Relaxed structures from a DFT study of these cases:
- an O vacancy with added H near the interface of nitrided SiO2 on the polar faces of 4H-SiC
- an O vacancy near the interface of nitrided SiO2 on the polar faces of 4H-SiC

They can include metastable forms and reference structures, such as a clean host or a free molecule. Learned potentials proposed many of the starting structures, and made any amorphous part.

A periodic cell (C83H4N13O61Si122, charge +1), relaxed in r2SCAN:
283
Lattice="11.0972 0 0 -0.4268 11.089 0 -0.4669 -0.38 26.8402" pbc="T T T"
C 7.98 0.701 0.522
C 6.253 6.5 0.54
C 2.017 2.056 0.709
C 3.266 7.29 0.689
C 0.228 7.958 0.687
C 10.141 2.952 0.759
N 7.07 3.615 0.848
C 1.193 5.059 0.842
N 8.349 8.778 0.831
N 5.392 9.553 0.848
N 4.984 1.361 0.904
N 2.432 10.244 0.93
N 10.527 10.973 0.871
N 4.147 4.278 0.973
N 9.241 5.827 0.952
Si 7.089 9.993 1.23
Si 1.561 0.321 1.348
Si 9.728 1.136 1.291
Si 6.645 1.808 1.346
Si 7.984 7.06 1.273
Si 5.007 7.838 1.254
Si 1.984 8.553 1.347
Si 10.032 9.284 1.262
Si 4.114 10.733 1.349
Si 3.732 2.579 1.366
Si 0.769 3.331 1.416
Si 8.876 4.165 1.438
Si 5.755 4.853 1.379
Si 2.905 5.523 1.42
Si -0.16 6.266 1.448
C 1.563 0.375 3.234
C 9.675 1.138 3.189
C 6.702 1.873 3.205
C 3.699 2.586 3.248
C 5.852 4.83 3.232
C 7.942 7.05 3.184
C 4.977 7.773 3.169
C 1.982 8.498 3.23
C 10.108 9.237 3.175
C 7.118 10.031 3.155
C 4.129 10.731 3.232
C 0.734 3.333 3.277
C 8.812 4.086 3.268
C 2.862 5.564 3.281
C -0.139 6.285 3.293
Si 6.683 8.294 3.827
Si 8.826 10.486 3.825
Si 6.263 0.136 3.859
Si 3.272 0.863 3.885
Si 0.291 1.603 3.876
Si 8.402 2.349 3.873
Si 5.408 3.095 3.872
Si 2.44 3.828 3.907
Si 10.543 4.563 3.912
Si 7.54 5.342 3.884
Si 4.567 6.068 3.882
Si 1.574 6.79 3.903
Si 9.659 7.536 3.86
Si 3.699 9.004 3.858
Si 0.704 9.736 3.863
C 6.685 8.283 5.738
C 8.825 10.482 5.729
C 6.266 0.143 5.755
C 3.278 0.872 5.773
C 0.289 1.607 5.762
C 8.4 2.353 5.758
C 5.423 3.099 5.757
C 2.435 3.834 5.783
C 10.534 4.568 5.782
C 7.543 5.327 5.764
C 4.571 6.061 5.766
C 1.573 6.79 5.785
C 9.666 7.536 5.753
C 3.702 9.003 5.76
C 0.712 9.735 5.757
Si 1.569 0.369 6.391
Si 9.679 1.11 6.381
Si 6.696 1.863 6.4
Si 3.717 2.601 6.4
Si 0.724 3.335 6.4
Si 8.819 4.087 6.391
Si 5.842 4.826 6.405
Si 2.864 5.563 6.405
Si -0.145 6.307 6.395
Si 7.965 7.052 6.398
Si 4.986 7.784 6.402
Si 1.996 8.514 6.413
Si 10.102 9.256 6.393
Si 7.119 9.999 6.387
Si 4.131 10.73 6.403
C 1.575 0.367 8.268
C 9.679 1.107 8.258
C 6.695 1.865 8.287
C 3.725 2.606 8.276
C 0.726 3.34 8.276
C 8.815 4.092 8.261
C 5.839 4.824 8.292
C 2.87 5.565 8.281
C -0.145 6.312 8.27
C 7.97 7.046 8.291
C 4.984 7.778 8.293
C 1.996 8.514 8.309
C 10.107 9.26 8.287
C 7.116 9.996 8.281
C 4.131 10.729 8.297
Si -0.127 -0.104 8.925
Si 7.976 0.631 8.923
Si 4.988 1.368 8.933
Si 2.026 2.082 8.882
Si 10.083 2.841 8.858
Si 7.121 3.595 8.927
Si 4.135 4.33 8.942
Si 1.154 5.1 8.884
Si 9.257 5.808 8.923
Si 6.263 6.549 8.936
Si 0.282 8.025 8.944
Si 8.402 8.774 8.929
Si 5.411 9.497 8.938
Si 2.421 10.238 8.95
Si 3.279 7.282 8.951
C 2.038 2.072 10.743
C 10.079 2.841 10.707
C 1.158 5.112 10.746
C -0.117 -0.094 10.831
C 7.979 0.637 10.82
C 4.985 1.369 10.828
C 7.13 3.601 10.822
C 9.264 5.806 10.826
C 6.268 6.548 10.832
C 8.406 8.783 10.824
C 5.406 9.488 10.839
C 4.14 4.332 10.852
C 3.272 7.274 10.858
C 0.272 8.021 10.853
C 2.417 10.232 10.862
Si 0.725 3.339 11.152
Si 9.701 1.148 11.432
Si 6.692 1.877 11.443
Si 8.858 4.069 11.436
Si 7.983 7.052 11.437
Si 1.583 0.398 11.504
Si 3.698 2.603 11.466
Si 5.858 4.826 11.481
Si 2.839 5.545 11.496
Si -0.128 6.281 11.49
Si 4.979 7.755 11.495
Si 1.977 8.498 11.492
Si 10.111 9.284 11.475
Si 7.111 10.004 11.454
Si 4.133 10.73 11.467
C 0.73 3.334 12.876
C 9.719 1.175 13.329
C 6.677 1.89 13.314
C 7.993 7.064 13.303
C 7.104 10.016 13.342
C 3.684 2.615 13.379
C 8.895 4.056 13.356
C 5.9 4.837 13.398
C 2.823 5.508 13.442
C -0.134 6.258 13.449
C 4.963 7.728 13.418
C 1.961 8.488 13.379
C 10.107 9.316 13.386
C 4.131 10.717 13.361
C 1.589 0.421 13.499
Si 0.352 1.843 13.901
Si 8.402 2.364 13.927
Si 2.207 3.739 13.898
Si -0.38 4.387 13.905
Si 7.66 5.338 13.932
Si 3.677 8.987 13.939
Si 8.8 10.558 13.944
Si 6.25 0.167 13.96
Si 3.332 0.894 14.026
Si 5.418 3.135 14.003
Si 9.67 7.59 13.969
Si 6.694 8.271 13.975
Si 4.554 5.97 14.073
Si 1.56 6.734 14.102
Si 0.712 9.748 14.08
C 0.725 3.301 15.198
O 7.955 5.463 15.548
H 6.706 8.265 15.456
O 8.393 2.196 15.568
O 3.481 8.946 15.565
O 8.558 10.74 15.581
N 6.302 0.422 15.708
O 3.646 0.982 15.654
O 4.583 5.698 15.721
N 9.499 7.786 15.685
N 5.377 3.118 15.768
N 0.729 9.434 15.83
N 1.625 6.799 15.888
Si 7.931 0.758 16.198
Si 5.062 1.483 16.324
H 0.707 3.276 16.287
Si 2.127 8.443 16.307
Si 8.997 6.321 16.445
O 10.37 5.446 16.71
Si -0.63 8.791 16.72
Si 5.04 4.511 16.762
Si 0.603 6.27 17.218
O 7.952 0.86 17.779
O 6.171 5.151 17.754
O 8.272 6.745 17.798
O 0.012 7.698 17.752
O 2.575 8.421 17.838
O 3.942 3.963 17.872
O 9.771 9.722 17.854
O 4.933 1.558 17.951
Si 6.927 6.323 18.573
O 1.112 5.668 18.667
O 5.996 7.646 18.704
Si 4.025 2.63 18.807
O 0.307 0.671 18.875
O 2.552 2.005 19.017
Si 7.641 0.378 19.276
O 6.058 10.324 19.32
Si 10.03 10.489 19.25
Si 2.477 8.855 19.374
O 2.097 10.426 19.394
Si 1.757 0.75 19.602
Si 5.555 8.821 19.729
O 9.022 -0.219 19.836
O 7.497 5.812 19.999
O 3.967 8.766 19.982
O 7.404 1.73 20.135
Si 0.719 6.373 20.114
O 1.442 7.849 20.134
O 4.613 2.886 20.298
O 10.186 6.214 20.374
O -0.356 9.815 20.588
O 8.992 3.842 20.896
Si 8.812 5.472 20.886
O 6.23 8.425 21.134
O 1.47 0.853 21.211
Si 7.961 2.667 21.342
O 1.378 5.654 21.429
Si 5.189 2.683 21.794
O 6.633 3.408 21.925
Si 0.262 10.657 21.852
O 5.467 1.116 22.144
O 7.722 10.225 22.252
O 8.413 5.909 22.402
O 8.639 1.726 22.485
Si 6.588 9.118 22.523
O 10.594 0.031 22.821
O 1.315 9.879 22.822
Si 9.026 0.244 23.012
O 4.208 3.232 22.95
Si 1.523 5.839 23.023
O 5.323 9.835 23.227
O 2.582 6.997 23.44
Si 5.305 0.265 23.505
O 7.076 7.966 23.497
O 2.083 4.494 23.694
O 0.109 6.164 23.735
Si 7.752 6.543 23.718
O 3.747 0.274 23.852
Si 3.388 3.737 24.238
Si 2.096 10.371 24.161
O 6.693 5.596 24.518
O 8.683 0.005 24.602
O 6.176 0.882 24.759
O 8.902 6.855 24.787
Si 3.136 7.568 24.841
O 4.736 7.314 24.974
O 2.707 9.107 24.954
O 1.552 0.159 25.114
Si 10.286 6.122 25.056
O 0 2.232 25.186
O 2.736 2.559 25.15
O 4.387 4.662 25.151
O 8.273 2.391 25.352
O 9.946 4.536 25.377
Si 7.634 0.855 25.487
Si 5.411 5.908 25.455
Si 1.467 1.679 25.671
Si 9.764 2.965 25.77
O 2.538 6.72 26.108
O -0.12 7.139 26.142
H 0.788 4.679 26.593
H 6.667 3.261 26.661

A periodic cell (C83H4N13O61Si122, charge +1), relaxed in r2SCAN:
283
Lattice="11.0972 0 0 -0.4268 11.089 0 -0.4669 -0.38 26.8402" pbc="T T T"
C 7.974 0.718 0.518
C 6.248 6.502 0.55
C 2.012 2.058 0.71
C 3.266 7.29 0.686
C 0.232 7.959 0.678
C 10.127 2.948 0.752
C 1.208 5.051 0.839
N 8.336 8.791 0.833
N 5.386 9.56 0.849
N 4.983 1.371 0.907
N 7.073 3.597 0.926
N 9.194 5.82 0.896
N 2.432 10.249 0.929
N 10.526 10.967 0.867
N 4.162 4.273 0.974
Si 7.074 10.027 1.225
Si 1.56 0.323 1.347
Si 9.718 1.128 1.281
Si 6.652 1.885 1.329
Si 7.905 7.119 1.303
Si 5 7.843 1.258
Si 1.994 8.563 1.346
Si 10.027 9.288 1.263
Si 3.737 2.58 1.365
Si 0.757 3.325 1.417
Si 8.734 4.034 1.433
Si 5.812 4.789 1.366
Si 2.934 5.513 1.42
Si 4.119 10.753 1.351
Si -0.092 6.274 1.461
C 1.558 0.376 3.233
C 9.67 1.139 3.184
C 6.692 1.86 3.216
C 5.837 4.838 3.243
C 7.942 7.042 3.182
C 4.972 7.776 3.172
C 1.978 8.498 3.227
C 10.104 9.236 3.172
C 7.113 10.033 3.154
C 4.124 10.733 3.234
C 3.694 2.588 3.25
C 0.729 3.333 3.275
C 8.815 4.093 3.267
C 2.859 5.564 3.28
C -0.154 6.281 3.283
Si 6.675 8.3 3.828
Si 8.819 10.49 3.823
Si 6.257 0.142 3.864
Si 3.269 0.866 3.886
Si 0.285 1.602 3.874
Si 8.388 2.345 3.874
Si 5.408 3.095 3.874
Si 2.438 3.827 3.906
Si 10.533 4.553 3.908
Si 7.524 5.329 3.886
Si 4.565 6.066 3.885
Si 1.575 6.789 3.9
Si 9.653 7.541 3.859
Si 3.696 9.009 3.859
Si 0.701 9.738 3.862
C 9.662 7.535 5.749
C 6.682 8.281 5.736
C 8.82 10.482 5.728
C 6.26 0.139 5.761
C 3.274 0.872 5.774
C 0.285 1.608 5.761
C 8.397 2.354 5.76
C 5.417 3.099 5.763
C 2.431 3.834 5.783
C 10.53 4.569 5.779
C 7.54 5.327 5.766
C 4.564 6.063 5.77
C 1.565 6.79 5.78
C 3.697 9.004 5.76
C 0.707 9.736 5.755
Si 1.565 0.37 6.391
Si 9.675 1.111 6.381
Si 6.69 1.863 6.401
Si 3.713 2.601 6.401
Si 0.72 3.335 6.399
Si 8.815 4.087 6.391
Si 5.835 4.826 6.406
Si 2.859 5.563 6.405
Si -0.15 6.305 6.394
Si 7.96 7.05 6.399
Si 4.98 7.784 6.403
Si 1.991 8.514 6.412
Si 10.098 9.257 6.391
Si 7.114 9.999 6.388
Si 4.126 10.73 6.405
C 1.57 0.367 8.268
C 9.675 1.106 8.258
C 6.692 1.865 8.289
C 3.72 2.606 8.277
C 0.722 3.34 8.276
C 8.812 4.092 8.261
C 5.835 4.824 8.293
C 2.864 5.566 8.281
C -0.15 6.312 8.269
C 7.966 7.046 8.29
C 4.981 7.779 8.294
C 1.992 8.513 8.307
C 10.103 9.26 8.285
C 7.113 9.995 8.281
C 4.126 10.729 8.299
Si -0.131 -0.104 8.925
Si 7.971 0.631 8.924
Si 4.984 1.369 8.934
Si 2.021 2.082 8.882
Si 10.079 2.841 8.858
Si 7.117 3.595 8.928
Si 4.131 4.33 8.942
Si 1.15 5.099 8.884
Si 9.253 5.808 8.924
Si 6.259 6.549 8.936
Si 0.278 8.024 8.943
Si 8.397 8.774 8.929
Si 5.407 9.498 8.939
Si 2.417 10.238 8.95
Si 3.275 7.282 8.95
C 2.034 2.072 10.743
C 10.075 2.841 10.707
C 1.155 5.112 10.746
C -0.12 -0.094 10.831
C 7.975 0.637 10.821
C 4.981 1.37 10.829
C 7.126 3.601 10.823
C 9.26 5.806 10.826
C 6.264 6.549 10.833
C 8.402 8.783 10.824
C 5.402 9.488 10.84
C 4.136 4.332 10.853
C 3.269 7.274 10.858
C 0.269 8.021 10.852
C 2.413 10.232 10.861
Si 0.721 3.339 11.152
Si 9.698 1.148 11.432
Si 6.688 1.877 11.443
Si 8.854 4.069 11.437
Si 7.979 7.052 11.438
Si 1.58 0.398 11.503
Si 3.694 2.604 11.467
Si 5.855 4.826 11.482
Si 2.836 5.545 11.496
Si -0.132 6.281 11.49
Si 4.975 7.755 11.495
Si 1.973 8.499 11.491
Si 10.107 9.284 11.475
Si 7.108 10.004 11.454
Si 4.129 10.731 11.467
C 0.727 3.334 12.876
C 9.716 1.175 13.329
C 6.674 1.89 13.314
C 7.99 7.064 13.304
C 7.1 10.016 13.342
C 3.681 2.616 13.38
C 8.893 4.056 13.356
C 5.898 4.838 13.399
C 2.82 5.508 13.444
C -0.137 6.258 13.45
C 4.96 7.728 13.419
C 1.958 8.489 13.379
C 10.104 9.316 13.385
C 4.128 10.718 13.361
C 1.585 0.421 13.499
Si 0.349 1.843 13.901
Si 8.399 2.363 13.927
Si 2.204 3.739 13.899
Si -0.382 4.387 13.905
Si 7.657 5.338 13.933
Si 3.675 8.989 13.939
Si 8.797 10.558 13.943
Si 6.246 0.168 13.959
Si 3.329 0.895 14.026
Si 5.415 3.135 14.004
Si 9.667 7.59 13.969
Si 6.691 8.271 13.976
Si 4.552 5.97 14.075
Si 1.558 6.736 14.102
Si 0.708 9.749 14.079
C 0.723 3.301 15.198
O 7.954 5.462 15.549
H 6.704 8.265 15.457
O 8.39 2.194 15.568
O 3.477 8.951 15.564
O 8.555 10.738 15.58
N 6.298 0.421 15.708
O 3.643 0.983 15.654
O 4.585 5.698 15.724
N 9.496 7.785 15.685
N 5.375 3.118 15.77
N 0.724 9.437 15.829
N 1.627 6.805 15.887
Si 7.928 0.756 16.197
Si 5.059 1.482 16.325
H 0.704 3.274 16.287
Si 2.123 8.451 16.306
Si 8.999 6.317 16.444
O 10.374 5.445 16.704
Si -0.633 8.79 16.72
Si 5.042 4.511 16.764
Si 0.605 6.271 17.213
O 7.948 0.855 17.778
O 6.175 5.148 17.759
O 8.282 6.735 17.802
O 0.011 7.696 17.75
O 2.567 8.444 17.838
O 3.944 3.963 17.876
O 9.766 9.717 17.856
O 4.93 1.556 17.952
Si 6.936 6.318 18.577
O 1.12 5.668 18.659
O 6.01 7.644 18.71
Si 4.029 2.631 18.812
O 0.324 0.659 18.865
O 2.556 2.01 19.033
Si 10.036 10.488 19.249
Si 7.646 0.379 19.279
O 6.07 10.318 19.334
Si 2.485 8.861 19.38
O 2.117 10.434 19.429
Si 1.762 0.752 19.615
Si 5.565 8.814 19.737
O 9.034 -0.203 19.836
O 7.51 5.812 20.005
O 3.976 8.754 19.979
O 7.407 1.736 20.128
Si 0.735 6.372 20.107
O 1.448 7.851 20.132
O 4.625 2.891 20.298
O 10.205 6.209 20.383
O -0.356 9.813 20.59
O 9.006 3.84 20.897
Si 8.827 5.469 20.887
O 6.227 8.412 21.147
O 1.449 0.862 21.219
Si 7.973 2.664 21.339
O 1.416 5.646 21.409
Si 5.205 2.679 21.793
O 6.647 3.407 21.925
Si 0.254 10.656 21.858
O 5.477 1.11 22.133
O 7.722 10.226 22.236
O 8.431 5.908 22.408
O 8.655 1.72 22.472
Si 6.593 9.12 22.527
O 10.588 0.011 22.839
O 1.315 9.878 22.821
Si 9.019 0.239 23.017
O 4.23 3.225 22.953
Si 1.571 5.827 22.999
O 5.332 9.836 23.237
O 2.613 6.99 23.435
Si 5.311 0.27 23.503
O 7.105 7.976 23.503
O 2.105 4.481 23.682
O 0.142 6.151 23.7
Si 7.766 6.548 23.719
O 3.75 0.274 23.837
Si 3.414 3.733 24.241
Si 2.101 10.374 24.155
O 6.721 5.609 24.541
O 8.652 -0.004 24.597
O 6.169 0.903 24.75
O 8.931 6.844 24.789
Si 3.158 7.569 24.84
O 2.712 9.106 24.944
Si 10.338 6.139 25.018
O 4.756 7.318 24.983
O 1.559 0.168 25.109
O 4.391 4.681 25.142
O 0.036 2.278 25.178
O 2.761 2.56 25.157
O 8.321 2.389 25.294
O 9.937 4.569 25.426
Si 7.625 0.889 25.483
Si 5.425 5.905 25.468
Si 1.488 1.687 25.672
Si 9.776 2.954 25.763
O 2.547 6.724 26.103
O -0.1 7.143 26.13
H 0.808 4.677 26.591
H 8.747 5.37 26.712

A periodic cell (C83H4N13O61Si122, charge +1), relaxed in r2SCAN:
283
Lattice="11.0972 0 0 -0.4268 11.089 0 -0.4669 -0.38 26.8402" pbc="T T T"
C 7.977 0.721 0.517
C 6.26 6.486 0.538
C 2.022 2.06 0.708
C 10.135 2.944 0.748
C 3.276 7.285 0.688
C 0.239 7.945 0.689
N 8.362 8.785 0.738
C 1.199 5.055 0.841
N 5.389 9.564 0.844
N 4.991 1.374 0.907
N 7.082 3.604 0.92
N 9.234 5.795 0.948
N 2.44 10.246 0.93
N 10.547 10.975 0.869
N 4.16 4.272 0.972
Si 7.029 10.084 1.245
Si 1.584 0.334 1.348
Si 9.727 1.147 1.282
Si 6.66 1.91 1.329
Si 7.962 6.949 1.294
Si 5.015 7.828 1.254
Si 10.13 9.31 1.3
Si 4.117 10.761 1.349
Si 3.74 2.584 1.362
Si 0.759 3.328 1.411
Si 8.772 4.104 1.397
Si 5.815 4.776 1.358
Si 2.924 5.509 1.418
Si -0.168 6.241 1.448
Si 2.005 8.551 1.352
C 7.132 10.023 3.138
C 1.567 0.376 3.234
C 9.679 1.138 3.183
C 6.701 1.859 3.215
C 3.701 2.587 3.249
C 5.843 4.837 3.238
C 7.945 7.058 3.173
C 4.978 7.775 3.166
C 1.984 8.498 3.23
C 10.102 9.233 3.174
C 4.132 10.731 3.232
C 0.735 3.333 3.274
C 8.82 4.084 3.261
C 2.864 5.563 3.279
C -0.139 6.282 3.289
Si 6.678 8.291 3.822
Si 8.83 10.497 3.824
Si 6.263 0.145 3.858
Si 3.278 0.868 3.887
Si 0.293 1.607 3.874
Si 8.397 2.353 3.87
Si 5.414 3.096 3.872
Si 2.442 3.827 3.905
Si 10.534 4.555 3.906
Si 7.537 5.322 3.878
Si 4.57 6.062 3.881
Si 1.576 6.784 3.9
Si 9.664 7.525 3.859
Si 3.702 9.007 3.857
Si 0.716 9.74 3.865
C 9.667 7.535 5.748
C 6.687 8.282 5.731
C 8.825 10.482 5.724
C 6.269 0.136 5.754
C 3.281 0.871 5.774
C 0.29 1.607 5.761
C 8.403 2.352 5.759
C 5.424 3.098 5.761
C 2.436 3.834 5.783
C 10.536 4.568 5.78
C 7.546 5.329 5.761
C 4.57 6.063 5.767
C 1.573 6.789 5.783
C 3.702 9.003 5.758
C 0.711 9.735 5.754
Si 1.571 0.371 6.39
Si 9.68 1.112 6.38
Si 6.698 1.862 6.399
Si 3.719 2.602 6.4
Si 0.725 3.336 6.399
Si 8.821 4.086 6.388
Si 5.842 4.826 6.403
Si 2.865 5.562 6.404
Si -0.144 6.303 6.393
Si 7.965 7.049 6.396
Si 4.986 7.782 6.401
Si 1.997 8.511 6.412
Si 10.102 9.255 6.391
Si 7.119 9.997 6.386
Si 4.133 10.728 6.403
C 1.575 0.366 8.267
C 9.68 1.105 8.257
C 6.696 1.864 8.287
C 3.725 2.606 8.277
C 0.727 3.339 8.276
C 8.816 4.092 8.26
C 5.84 4.824 8.291
C 2.87 5.565 8.281
C -0.145 6.312 8.269
C 7.971 7.046 8.288
C 4.986 7.779 8.292
C 1.997 8.513 8.307
C 10.108 9.259 8.284
C 7.118 9.994 8.28
C 4.132 10.729 8.296
Si -0.126 -0.105 8.925
Si 7.976 0.63 8.923
Si 4.989 1.368 8.933
Si 2.026 2.082 8.882
Si 10.084 2.841 8.857
Si 7.121 3.595 8.926
Si 4.136 4.33 8.942
Si 1.154 5.099 8.883
Si 9.257 5.807 8.922
Si 6.264 6.548 8.935
Si 3.28 7.281 8.95
Si 0.282 8.024 8.943
Si 8.402 8.773 8.928
Si 5.412 9.496 8.938
Si 2.422 10.237 8.949
C 2.038 2.072 10.743
C 10.078 2.84 10.706
C 1.158 5.112 10.746
C -0.117 -0.095 10.831
C 7.979 0.637 10.82
C 4.985 1.369 10.828
C 7.13 3.6 10.821
C 9.264 5.805 10.825
C 6.268 6.548 10.832
C 8.406 8.782 10.823
C 5.406 9.488 10.839
C 4.139 4.332 10.852
C 3.272 7.274 10.858
C 0.272 8.021 10.852
C 2.417 10.232 10.861
Si 0.725 3.339 11.152
Si 9.701 1.147 11.432
Si 6.691 1.876 11.443
Si 8.857 4.068 11.436
Si 7.983 7.052 11.438
Si 1.583 0.398 11.503
Si 3.698 2.603 11.466
Si 5.858 4.826 11.481
Si 2.839 5.545 11.496
Si -0.128 6.281 11.491
Si 4.979 7.755 11.495
Si 1.977 8.498 11.492
Si 10.11 9.283 11.475
Si 7.111 10.004 11.454
Si 4.133 10.73 11.467
C 0.729 3.334 12.876
C 9.719 1.175 13.33
C 6.677 1.889 13.314
C 7.993 7.064 13.304
C 7.103 10.016 13.342
C 3.684 2.615 13.379
C 8.895 4.055 13.357
C 5.9 4.837 13.398
C 2.822 5.508 13.444
C 4.962 7.728 13.419
C 1.96 8.488 13.38
C 10.106 9.316 13.387
C 4.13 10.717 13.361
C 1.588 0.421 13.499
C -0.134 6.258 13.451
Si 0.352 1.843 13.901
Si 8.401 2.363 13.928
Si 2.207 3.739 13.898
Si -0.38 4.386 13.906
Si 7.659 5.337 13.933
Si 3.676 8.988 13.94
Si 8.799 10.558 13.945
Si 6.248 0.167 13.959
Si 3.331 0.894 14.025
Si 5.418 3.135 14.003
Si 9.669 7.59 13.971
Si 6.693 8.271 13.976
Si 4.554 5.97 14.074
Si 1.56 6.735 14.105
Si 0.71 9.748 14.08
C 0.725 3.301 15.198
O 7.956 5.462 15.549
H 6.705 8.265 15.457
O 8.391 2.193 15.569
O 3.478 8.948 15.565
O 8.555 10.739 15.582
N 6.298 0.421 15.707
O 3.643 0.983 15.653
O 4.585 5.699 15.721
N 9.497 7.785 15.688
N 5.376 3.118 15.769
N 0.726 9.436 15.831
N 1.626 6.803 15.892
Si 7.927 0.756 16.199
Si 5.059 1.483 16.324
H 0.707 3.275 16.287
Si 2.124 8.449 16.31
Si 8.998 6.319 16.447
O 10.372 5.447 16.712
Si -0.633 8.792 16.722
Si 5.038 4.512 16.762
Si 0.604 6.272 17.221
O 7.939 0.854 17.78
O 6.167 5.151 17.759
O 8.274 6.738 17.802
O 0.011 7.699 17.753
O 2.569 8.439 17.842
O 3.936 3.963 17.868
O 9.767 9.721 17.857
O 4.927 1.557 17.951
Si 6.929 6.32 18.578
O 1.114 5.671 18.67
O 6.004 7.647 18.714
Si 4.024 2.633 18.808
O 0.318 0.664 18.872
O 2.553 2.008 19.035
Si 7.64 0.383 19.283
O 6.065 10.32 19.346
Si 10.031 10.492 19.252
Si 2.479 8.859 19.383
O 2.108 10.432 19.424
Si 1.757 0.751 19.618
Si 5.559 8.815 19.744
O 9.029 -0.2 19.836
O 7.499 5.81 20.006
O 3.969 8.757 19.986
O 7.4 1.741 20.132
Si 0.72 6.376 20.117
O 1.442 7.852 20.137
O 4.622 2.902 20.29
O 10.187 6.216 20.373
O -0.364 9.816 20.594
O 8.993 3.846 20.914
Si 8.816 5.476 20.89
O 1.449 0.858 21.223
O 6.219 8.406 21.155
Si 7.958 2.668 21.348
O 1.374 5.658 21.435
Si 5.184 2.696 21.792
O 6.631 3.413 21.93
Si 0.249 10.656 21.863
O 5.456 1.126 22.137
O 7.726 10.216 22.233
O 8.427 5.935 22.407
O 8.633 1.715 22.479
Si 6.587 9.123 22.53
O 10.581 0.018 22.842
O 1.305 9.874 22.826
O 4.189 3.25 22.932
Si 9.011 0.236 23.017
Si 1.516 5.84 23.029
O 5.33 9.851 23.234
O 2.592 6.983 23.447
Si 5.299 0.281 23.503
O 7.088 7.988 23.526
O 2.053 4.486 23.702
O 0.099 6.194 23.734
Si 7.745 6.548 23.719
O 3.739 0.273 23.836
Si 3.374 3.738 24.231
Si 2.095 10.368 24.159
O 6.679 5.597 24.492
O 8.63 -0.019 24.598
O 6.157 0.911 24.752
O 8.88 6.856 24.822
Si 3.144 7.562 24.846
O 2.717 9.104 24.945
O 4.742 7.308 25.004
O 1.555 0.152 25.121
O 2.744 2.548 25.14
O 4.358 4.676 25.136
Si 10.284 6.126 25.06
O 0.019 2.244 25.182
O 8.318 2.386 25.292
O 9.964 4.545 25.378
Si 7.616 0.902 25.476
Si 5.411 5.881 25.455
Si 1.476 1.678 25.669
Si 9.773 2.965 25.762
O 2.526 6.727 26.111
O -0.132 7.165 26.138
H 7.94 8.374 26.549
H 0.793 4.673 26.591
